PBEsol on HSE06 geometries run on wurtzite AlN [P6_3mc, no. 186], N_i-N_i complex, charge +1, spin 1/2, about C1 symmetry, nucleus: Al with 4 N at 1.87 to 1.88 Å, 2.76 Å from the atom with the most spin finished: aluminum-27 nuclear quadrupole coupling eQV_zz/h = 4.84 MHz, site spin magnetisation (Voronoi-cell integration) = 0.013 electrons